Computed values

[rev-vdW-DF2] S7SeTaW3 (space group P3m1), point defect S_W× (site 1 of 3), 36-atom supercell, elemental reference states (remark: doubtful: it includes the strain energy of another functional's geometry): formation energy E_f = 5.53 eV
[SCAN] GeN4Si2 (space group Pm), point defect V_N× (site 2 of 8), 28-atom supercell, elemental reference states (remark: doubtful: it includes the strain energy of another functional's geometry): formation energy E_f = 4.02 eV
[PBEsol] tungsten mononitride (WN) (space group P63/mmc), point defect V_W× (site 1 of 2), supercell of 32 atoms, under nitrogen-rich conditions: formation energy E_f = -0.99 eV
[PBEsol] ordered KTa0.5Nb0.5O3 (space group P4/mmm), point defect V_O× (next to 1 Nb and 1 Ta), 30-atom supercell, elemental reference states (remark: doubtful: the cell, or its vacuum, may be too small for this result): formation energy E_f = 5.68 eV
[PBE] Ga3AlSb4 (space group Pm), neutral Al-on-Ga antisite (site 2 of 6), 32-atom cell, from the pure elements: formation energy E_f = -0.01 eV
[LDA] Pb3S2Se (space group P-1), point defect Se_Pb× (next to 5 S and 1 Se), 36-atom supercell, elemental reference states (remark: doubtful: it includes the strain energy of another functional's geometry): formation energy E_f = 2.45 eV
[LDA] InGa2Al2As5 (space group Cm), neutral As vacancy (next to 4 Ga), 30-atom cell, from the pure elements (remark: doubtful: it includes the strain energy of another functional's geometry): formation energy E_f = 3.43 eV
[PBEsol] C2PbSi (space group P3m1), point defect Pb_Si× (site 1 of 2), 32-atom supercell, elemental reference states: formation energy E_f = 2.64 eV